rev-vdW-DF2 gives Cl_S + Cl_S (top–bottom nearest neighbors) in WS2 (2H, free-standing monolayer) (remark: such values missed their lab check) a transition level above valence band (0/-1) of 1.84 eV, a transition level below conduction band (0/-1) of 0.02 eV and a transition level relative to the vacuum level (0/-1) of -4.09 eV.

LDA predicts that nitrogen-doped polar orthorhombic ZrO2 (space group Pca2_1), N on 3.12% of anion sites, compensating V_O on 1.56% of O sites (Zr32O61N2 supercell of a (001) film at +2% biaxial strain, uniform switching path where polar and spacer layers trade places in function) (remark: not checked against measurements) has a switching barrier of 36.2 meV per formula unit, an energy of the reversed state relative to the start, with the dopants left in place of 28.0 meV per formula unit and a spontaneous polarization (half the charge switched along c) of 47.7 μC/cm².